We ran DFT-PBE on WTiN2 (P-3m1) and found that its volume per atom is 9.9 Å^3/atom.

When the (112̄0) surface plane of rhombohedral Li₄NCl (R3̄m, No. 166) (5.4 Å film) is calculated with HSE06@PBE, the calculated bandgap is 2.31 eV.